Simulation summary

Ti diffusion in bulk fcc Al | RPBE (remark: the same calculation in r2SCAN missed its lab check) | relative energy of substitutional Ti, referenced to the most stable Ti state there: 0.00 eV | energy difference between the substitutional Ti–vacancy pair on Al sites and the most stable state of Ti there: 0.57 eV
Ti diffusion along the coincidence interface of Cu(111) with two sheets of graphene, matched at 12:13 surface cells, rotated by 16.1°, graphene strained by -1.5% and -1.5% | r²SCAN+rVV10 (remark: the same calculation in r2SCAN missed its lab check; an idealized interface) | relative energy of substitutional Ti, referenced to the most stable Ti state there: 0.00 eV | energy difference between the substitutional Ti–vacancy pair on Cu sites and the most stable state of Ti there: 0.98 eV | relative stability of the Ti interstitial/interstitialcy (energy above the lowest-energy Ti state there): 0.81 eV